Crystal & Symmetry & System & Theory & Remark & Result \\
\hline
rhombohedral manganese zirconium oxide (MnZrO₃) & R3c & - & r²SCAN & - & energy of formation -2.96 eV per atom \\
rhombohedral AsInSeZn & R3m & - & Boltzmann equation in the hybrid HSE06 & - & share of the lattice thermal conductivity that is tunnelling between modes at 300 K by the Boltzmann equation in HSE06 0.93 %; ratio of the best direction's lattice thermal conductivity to the worst's at 300 K by the Boltzmann equation in HSE06 1.04; lattice thermal conductivity in its worst direction at 300 K by the Boltzmann equation in HSE06 9.34 W/(m K); mean width of the phonons, as a share of their frequency, at 300 K by the Boltzmann equation in HSE06 1.61 %; mean lattice thermal conductivity at 300 K by the Boltzmann equation in HSE06 9.48 W/(m K); mean lattice thermal conductivity in HSE06 at 300 K in grains of 20 nm 2.41 W/(m K) \\
Ba2SrUO6 & P21/c & - & Boltzmann equation in r2SCAN & - & share of the lattice thermal conductivity that is tunnelling between modes at 300 K by the Boltzmann equation in r2SCAN 19.18 %; ratio of the best direction's lattice thermal conductivity to the worst's at 300 K by the Boltzmann equation in r2SCAN 1.14; lattice thermal conductivity in its worst direction at 300 K by the Boltzmann equation in r2SCAN 1.63 W/(m K); mean width of the phonons, as a share of their frequency, at 300 K by the Boltzmann equation in r2SCAN 4.26 %; mean lattice thermal conductivity at 300 K by the Boltzmann equation in r2SCAN 1.73 W/(m K) \\
3R-AlCuO₂ & - & temperature: 300, carriers: electrons, doping: 19 & r²SCAN & - & ratio of the best axis's peak power factor with electrons at 300 K by AMSET to the worst axis's at that doping 2.9; peak figure of merit with electrons at 300 K for an assumed lattice 0.15; electrons' deformation potential 7.0 eV; electronic permittivity, as AMSET was given it 5.3; static permittivity, as AMSET was given it 9.1 \\
cubic magnesium indium oxide (MgIn₅O₈) & F4̄3m & - & r²SCAN & - & resistivity at 300 K of a square wire 8 nm wide in r2SCAN, with any correction for spin-orbit coupling 79.9 μΩ cm; Drude lifetime of the electrons at 300 K in r2SCAN, with any correction for spin-orbit coupling 13.8 fs; phonon-limited resistivity at 77 K by Ziman's formula in r2SCAN, with any correction for spin-orbit coupling 2.01 μΩ cm; plasma energy in r2SCAN, with any correction for spin-orbit coupling 2.89 eV; rise of the phonon-limited resistivity with temperature at 300 K 0.462 % per K; ratio of the highest to the lowest resistivity by direction in r2SCAN, with any correction for spin-orbit coupling 1.00 \\
tetragonal intermetallic CoIn & P4/nmm & - & PBEsol & - & energy of formation 0.13 eV per atom \\
monoclinic iron cobalt germanide (Fe₅Co₄Ge) & C2/m & (312̄) slab & r²SCAN & - & work function 4.80 eV \\
Sr2CaSi2N2 & P21/m & - & anisotropic Eliashberg theory in r2SCAN & - & superconducting temperature by anisotropic Eliashberg theory in r2SCAN 0.0 K \\
Ca2Al3 & Fdd2 & - & r²SCAN & - & volume 24.4 Å³ per atom \\
trigonal indium vanadium chloride (InV₂Cl₆) & P3̄1m & - & HSE06 & - & calculated band gap 0.71 eV \\
orthorhombic Li₂O₃Si & Cmc2₁ & - & r²SCAN & - & lattice thermal conductivity in its best direction at 300 K by the Boltzmann equation in r2SCAN 16.25 W/(m K) \\
beta-CrPO4 & Cmcm & - & Boltzmann equation in r2SCAN+U & without scattering by spins & ratio of the best direction's lattice thermal conductivity to the worst's at 300 K by the Boltzmann equation in r2SCAN+U 1.38; lattice thermal conductivity in its worst direction at 300 K by the Boltzmann equation in r2SCAN+U 29.49 W/(m K); mean lattice thermal conductivity in r2SCAN+U at 300 K 33.36 W/(m K) \\